First-principles data

- Y-doped tetragonal (P42/nmc) Hf0.5Zr0.5O2 with Y on 12.5% of cation sites and compensating vacancies on 3.12% of O sites, +2% biaxial strain relative to the polar phase's (111) plane, lowest-energy orientation for this phase, one Hf14Zr14Y4O62 SQS cell: r2SCAN meta-GGA (remark: the same calculation in r2SCAN+rVV10 missed its lab check; the polar phase is strongly distorted; the tetragonal cell is distorted, and is tetragonal only on average) relative energy with respect to the ferroelectric Pca2_1 film -21.0 meV per formula unit
- H-terminated Ge(110) (one H per top Ge atom) with 4.4 HF per nm² adsorbed, 1.36 nm² supercell: r2SCAN+rVV10 (remark: a rebuilt layer, which a real surface needn't reach; this method missed its lab check on level shifts) E_HOMO of the slab's top half (vs. vacuum level) -5.01 eV, lowest unoccupied eigenvalue of the upper half of the slab, aligned to the vacuum level -3.80 eV
- (0001) slab in vacuum with 7 cation layers cleaved from bulk wurtzite ZnO (space group P6_3mc), 2×2 cell, 2 OH⁻ on the positive face and 2 H⁺ on the negative face, 1 Be substituting Zn per 36 Å² cell, dopants in the outermost cation layer of the positive face: r2SCAN+rVV10 (remark: not checked against measurements; sensitive to the arrangement of H) change in E_vac(positive polar face) − E_vac(negative polar face) due to doping 0.98 eV
- gas-phase dissociation NiH(iPr-amd)⁺ → Ni(iPr-amd) + H⁺, iPr-amd: N,N'-diisopropylacetamidinato: ωB97M-V//ωB97X-D3(BJ) (remark: not checked against measurements; a ground state's spin is unsure) reaction energy for dissociation at 0 K 8.83 eV
- Mo (Im-3m, cubic), interstitial C paired with Ru substituting for Mo, 108-atom host supercell: PBEsol on rescaled r2SCAN geometries (remark: not checked against measurements; only an order of magnitude, with no vibrational entropy) equilibrium log₁₀[c_pair/(c_1 c_2)] in dilute solution at 100 °C (c_1 and c_2 for unpaired atoms, all concentrations per host atom) 6.7, equilibrium log₁₀[c_pair/(c_1 c_2)] in dilute solution at 400 °C (c_1 and c_2 for unpaired atoms, all concentrations per host atom) 3.9
- fluorinated wurtzite ZnO(10-10) with 11.9 F/nm², ligand transfer F* + SiH4 → H* + SiH3F, which hands H to a top Zn atom (originally bonded to 4 F and 1 O), 1.34 nm² supercell: r2SCAN+rVV10 (remark: the surface is metastable, as it has a lower form) ZPE correction to E_a (from the adsorbed state) 0.01 eV, difference in zero-point vibrational energy between the transition state and the separated reactants 0.06 eV, zero-point energy contribution to the adsorption energy prior to reaction 0.05 eV, zero-point vibrational energy correction to the overall reaction energy, separated reactants to separated products 0.03 eV
- Cl diffusion along the Σ3(112)[1-10] symmetric tilt GB in fcc Cu: RPBE (remark: the same calculation in r2SCAN missed its lab check) relative stability of substitutional Cl (energy above the lowest-energy Cl state there) 0.00 eV, energy of the Cl–vacancy pair on the Cu lattice sites above the Cl ground-state configuration there 0.17 eV, energy of the Cl interstitial/interstitialcy relative to the lowest-energy Cl configuration there 0.61 eV
- Si3H8/C54-TiSi2(111) (Si termination, F precoverage 13.2 nm⁻²), supercell area of 1.36 nm²: rev-vdW-DF2 (remark: the surface itself rearranges; the layer rearranges into a lower form than its reference; it may split as it lands; the layer has a lower arrangement that the search missed; the search may have missed a lower arrangement of the layer; may include a further rebuilding of the surface; the layer is metastable) longest intra-adsorbate Si-H bond length 1.50 angstrom, Si–Si bond length in the adsorbate 2.34 angstrom
- amorphous InGaZnO4 with no adsorbates, band of the rock of CH3 bonded to Al (mixed with the Al-C stretch of CH3 bonded to Al; the 3rd highest in wavenumber of 4 such; one mode per cell) at the reacting site before the step AlMe2* → AlMe* + Me* (earlier: AlMe3 monomer dissociates at its bond to Me), 1.2 nm² surface cell: DFT (PBEsol) (remark: such values missed their lab check in r2SCAN+rVV10; one small patch, and a learned potential made the glass) ω_harm 602 cm⁻¹
- SiHCl3 adsorbed on the Si-terminated Mo3Si(110) surface pre-covered by 5.9 I nm⁻², supercell area of 1.35 nm²: rev-vdW-DF2 (remark: this method missed its lab check on clean surfaces) adsorption energy E_ads (negative = bound) -0.30 eV
- clausthalite (PbSe), Y_Pb: DD-RSH-CAM + a hydrogenic model with r2SCAN's band mass (remark: spin-orbit coupling matters here, and is left out; this method missed its lab check) (+/0) defect level above the top of the valence band 0.54 eV, (+/0) defect level below the bottom of the conduction band 0.00 eV
- monoclinic HfO2 (P21/c, monoclinic), Sc_Hf-F_O complex, charge +1, spin 1/2, on the O site with 3 Hf at a mean 2.08 Å, about C1 symmetry, nucleus: Sc with 6 O at 2.09 to 2.21 Å and 1 F at 2.19 Å, part of the defect, 2.16 Å from the atom with the most spin: r2SCAN on HSE06 geometries Voronoi spin population of the atom -0.007 electrons